## hexagonal Mn₂Fe₃Ge (space group No. 194)
r²SCAN results
shear modulus: 77 GPa
Young's modulus: 191 GPa

## AlZr3N2 (space group P63/mmc), (20-21) surface
r²SCAN results
surface energy: 1.78 J/m2